Q: What does r2SCAN+rVV10 give for (Mg, Zr)-codoped w-GaN with Mg on 12.5% and Zr on 12.5% of cation sites (cell and ions relaxed to zero stress, single Ga36Mg6Zr6N48 SQS cell) (remark: not checked against measurements)?
A: The electromechanical coupling kt² is 8.6 %.

Q: What does rev-vdW-DF2 on r2SCAN+rVV10 geometries give for the reaction Si-O + NH3 → Si-NH2 + H-O of one molecule with one Si-O bond in amorphous carbon-doped silicon oxide (SiCOH) with a methyl/Si molar ratio of two thirds (represented by Si27C18O45H54) (one typical bond, r = 1.63 Å, θ(Si–O–Si) = 148°, nearest neighbors of attacked Si: 3 O and 1 C, of leaving O: 2 Si) (remark: not checked against measurements; the glass is a bond-switching model)?
A: The energy of the molecule beside the bond before it reacts (relative to the free gas and the empty glass) is -0.09 eV.

Q: What does r²SCAN give for yttrium incorporated on the silicon sublattice (Y_Si) in beta-Si3N4 (net spin moment: 1 μB for charge 0, 0 μB for charge -1)?
A: The mass-weighted displacement ΔQ between the charge states (0/-1) is 0.87 amu^½ Å and the largest displacement of an atom between the charge states (0/-1) is 0.08 Å.

Task: estimate the ωB97M-V//ωB97X-D3(BJ) result for the GaBr + O channel of gas-phase GaOBr dissociation (remark: not checked against measurements).
Answer: bond dissociation energy at 0 K 2.94 eV

Task: estimate the r2SCAN+rVV10 result for H-terminated Si(110) (one H per top Si atom) with 3.2 HF per nm² adsorbed (surface unit cell of 1.25 nm²) (remark: a rebuilt layer, which a real surface needn't reach).
Answer: mean Bader charge before the modification (lifted surface Si bonded to 3 F of the added atoms) 0.67 e, mean Bader charge after the modification (lifted surface Si bonded to 3 F of the added atoms) 2.10 e, mean length of the intact back bonds to Si before the modification (lifted surface Si bonded to 3 F of the added atoms) 2.344 Å and mean length of the intact back bonds to Si after the modification (lifted surface Si bonded to 3 F of the added atoms) 2.328 Å

Q: What does RPA@PBEsol//r2SCAN+rVV10 give for trimethylsiloxy-functionalized α-cristobalite SiO2(101) (2.4 OSiMe3 and 2.4 OH per nm²) with adsorbed CO (molecular adsorption, coverage 0.61 nm⁻²) (remark: not checked against measurements; one of several forms of this termination)?
A: The adsorption energy (negative if bound) is -0.16 eV.

Task: estimate the ωB97M(2)//PBE0-D3(BJ) result for the gas-phase reaction Ru(Me-amd)3 + H2O → Ru(OH)(Me-amd)2 + HMe-amd (Me-amd: N,N'-dimethylacetamidinato) (remark: not checked against measurements; the saddle lies below the separated products; the barrier from the reactants' complex may be much higher).
Answer: activation enthalpy at 298 K (one step, from separated reactants) 25.9 kJ/mol

Task: estimate the CCSD(T)//ωB97X-D3(BJ) result for the gas-phase dissociative ionization e⁻ + HfCpH2 → HfCpH + H⁺ + 2 e⁻ (remark: not checked against measurements; a ground state's spin is unsure; a structure keeps a stray imaginary mode).
Answer: thermochemical threshold energy at 0 K 16.72 eV

Task: estimate the DD-PBE0 on HSE06 geometries result for cobalt incorporated on the gallium sublattice (Co_Ga) in InGaZnO4 [P2/m, no. 10] (Ga and Zn ordered in rows, charge +1, spin 3/2, about Cs symmetry, nucleus: Co with 5 O at 1.84 to 1.96 Å, part of the defect and with the most spin) (remark: the ground state is unsure).
Answer: net spin on the atom (in its Voronoi cell) 2.522 electrons

Q: What does ωB97M-V//ωB97X-D3(BJ) give for the gas-phase dissociative ionization e⁻ + GaH3(thf) → GaH2(thf)⁺ + H + 2 e⁻ (thf: tetrahydrofuran) (remark: not checked against measurements)?
A: The thermochemical threshold energy at 0 K is 8.72 eV.

Q: What does HSE06-D3//r2SCAN+rVV10 give for NMe3 adsorbed on a free monolayer of MoS2 (molecular adsorption, coverage 0.72 nm⁻²) (remark: not checked against measurements)?
A: The adsorption energy (negative if bound) is -0.58 eV.

Task: estimate the GGA-PBEsol result for rutile TiO2 with 2 Ga for Ti and 1 O vacancy in 8 formula units (lowest arrangement found, (101) film clamped to the lattice of RuO2, space group P1, the ideal rutile cell's axes) (remark: not checked against measurements; for one orientation of the dopants; undoped rutile TiO2 comes out much too soft; includes local shifts around the defects).
Answer: mean polar displacement of Ti along a 0.043 Å, mean polar displacement of Ti along b 0.065 Å, mean polar displacement of Ti along c 0.069 Å and ionic polarization from formal charges 11.5 μC/cm²